r²SCAN gives a Si dangling bond (backed by one Ge, one O and one Si) near the interface of HfO2/SiO2 on Si0.75Ge0.25(001) strained to Si (0.6 Å into the Si0.75Ge0.25 from interface 1, the upper (001) face of Si0.75Ge0.25 against SiO2) (remark: one site in one model; the same calculation in HSE06 failed its lab check on Si and SiC) an energy of the +1/0 transition level relative to the valence-band edge of Si0.75Ge0.25 of 0.00 eV.
HSE06 predicts that interstitial hydrogen near the SiO2-on-Si0.75Ge0.25(110) interface, Si0.75Ge0.25 strained to Si (d = 8.5 Å from interface 2 into Si0.75Ge0.25, q = +1: 2 Si neighbours, q = -1: 1 Si neighbours) (remark: one site in one model; a metastable level; this method missed its lab check) has an energy of the +1/0 transition level relative to the valence-band edge of Si0.75Ge0.25 of 0.71 eV, a trap depth below the Si0.75Ge0.25 conduction band edge, +1/0 transition of 0.18 eV, a (+1/0) charge transition level above the VBM of amorphous SiO2 of 4.56 eV, a conduction band minimum of amorphous SiO2 minus the (+1/0) charge transition level of 2.91 eV, an energy of the 0/-1 transition level relative to the valence-band edge of Si0.75Ge0.25 of 0.23 eV and a trap depth below the Si0.75Ge0.25 conduction band edge, 0/-1 transition of 0.66 eV.
r²SCAN predicts that interstitial H near the interface of pseudomorphic Si on Si0.75Ge0.25(001) (d = 8.2 Å from interface 1 into Si0.75Ge0.25, q = +1: 2 Si neighbours, q = -1: 1 Si neighbours) (remark: one site in one model; a metastable level in HSE06; the same calculation in HSE06 missed its lab check) has an energy of the +1/0 transition level relative to the valence-band edge of Si0.75Ge0.25 of 0.46 eV and an energy of the 0/-1 transition level relative to the valence-band edge of Si0.75Ge0.25 of 0.17 eV.